{"formula": "low-cristobalite SiO₂(101) carrying 4.9 single silanol (≡Si–OH) sites per nm²", "case": "etch step (*O)SiF3 + HCOOH(g) → *OH + SiF3(OCHO)(g) (HCOOH breaking the last Si-O back bond; once the site has reacted with 2 HF), 1.63 nm² cell", "xc": "r2SCAN+rVV10", "final-state length of the newly formed O–H bond [Å]": 0.96}